Computed values

When an N atom (bonded to 3 C; one of 2 alike) of intact adsorbed 1,3-dimethylimidazol-2-ylidene on non-crystalline SiO2 carrying 4.1 OH per nm² of surface (surface coverage 0.69 nm⁻²) is calculated with HSE06 ΔSCF on r2SCAN+rVV10 geometries (remark: its lab check passed, but had no case like this; one small patch, and a learned potential made the glass; the surface is metastable, as it has a lower form; at best metastable, as a reacted form is lower), the N 1s core-electron binding energy (CEBE) from the adsorbate-free substrate's vacuum level on a scale anchored to one measured line is 407.28 eV.
We ran r2SCAN ΔSCF on r2SCAN+rVV10 geometries on an N atom (in N2, which has no bond to the surface; bonded to N; accepting an H bond from O; one of 2 alike) of reacted N2O (split into N2 (with no bond to the surface) and OH (with H from the slab, on Si)) on H-terminated 4H-SiC(0001) (one H per surface Si) (surface coverage 1.02 nm⁻²) (remark: other products may be lower; less sure, as electrons probably drifted into a level that the hole pulls down; a charge-transfer final state, so the main line may lie higher) and found that its N 1s core-electron binding energy (CEBE) from the adsorbate-free substrate's vacuum level on a scale anchored to one measured line is 407.43 eV.
When an N atom (in N2; bonded to N, and to Ir of the surface) of reacted N2O (split into N2 (on Ir) and O (on Ir)) on Ir(111)-(2×2) with 0.25 ML of O in fcc sites (surface coverage 0.98 nm⁻²) is calculated with RPBE ΔSCF on r2SCAN+rVV10 geometries (remark: other products may be lower), the binding energy E_b of the nitrogen 1s level with respect to the Fermi energy after calibration to one experimental line is 400.38 eV.
When a surface N atom (bonded to H and Si, and to Si of the adsorbate; accepting an H bond from N, donating an H bond to N; level with the adsorbate-free surface's top heavy atom) beside the adsorbed product of the step N-H* + SiPh(OMe)3 → N-SiPh(OMe)2* + MeOH on β-Si3N4(0001) with 6.0 NH2 and 6.0 NH per nm² (coverage 0.67 per nm²) is calculated with PBEsol ΔSCF on r2SCAN+rVV10 geometries (remark: its lab check passed, but had no case like this; the product may have lower forms), the N 1s core-electron binding energy (CEBE) from the adsorbate-free substrate's vacuum level on a scale anchored to one measured line is 401.45 eV and the XPS chemical shift of N 1s from the substrate component is 0.90 eV.
When a surface N atom (bonded to 3 Al, and to C of the adsorbate; 0.1 Å above the adsorbate-free surface's top heavy atom) beside reacted acetylacetone (enol) (split into C5H7O2 (on Al and N) and H (on N)) on bare, unpassivated (10-10) AlN (surface coverage 1.08 nm⁻²) is calculated with PBEsol ΔSCF on r2SCAN+rVV10 geometries (remark: its lab check passed, but had no case like this; other products may be lower), the N 1s core-electron binding energy (CEBE) from the adsorbate-free substrate's vacuum level on a scale anchored to one measured line is 401.95 eV and the XPS chemical shift of N 1s from the substrate component is 0.60 eV.
When an N atom (in C6H18N3Ti; bonded to 2 C and Ti; accepting an H bond from O; one of 3 alike) of the adsorbed product of the step O-H* + Ti(NMe2)4 → O-Ti(NMe2)3* + HNMe2 on amorphous Ta2O5 with 4.7 OH per nm² (coverage 0.79 per nm²) is calculated with HSE06 ΔSCF on r2SCAN+rVV10 geometries (remark: its lab check passed, but had no case like this; one small patch, and a learned potential made the glass; the surface is metastable, as it has a lower form; the product may have lower forms), the N 1s core-electron binding energy (CEBE) from the adsorbate-free substrate's vacuum level on a scale anchored to one measured line is 402.33 eV.
We ran RPBE ΔSCF on r2SCAN+rVV10 geometries on a surface N atom (bonded to 5 Ti, and to B of the adsorbate; 0.2 Å above the adsorbate-free surface's top heavy atom) beside intact adsorbed BCl3 on bare TiN(100) (coverage 0.86 per nm²) (remark: its lab check passed, but had no case like this) and found that its binding energy E_b of the nitrogen 1s level with respect to the Fermi energy after calibration to one experimental line is 397.46 eV and its XPS chemical shift of N 1s from the substrate component is 0.25 eV.
We ran HSE06 ΔSCF on r2SCAN+rVV10 geometries on an N atom (bonded to 2 C and Mo, and to Al of the surface) of intact adsorbed Mo(NMe2)4 on non-crystalline Al2O3 carrying 7.2 OH per nm² of surface (surface coverage 0.90 nm⁻²) (remark: its lab check passed, but had no case like this; one small patch, and a learned potential made the glass; the surface is metastable, as it has a lower form; at best metastable, as a reacted form is lower) and found that its N 1s core-electron binding energy (CEBE) from the adsorbate-free substrate's vacuum level on a scale anchored to one measured line is 403.81 eV.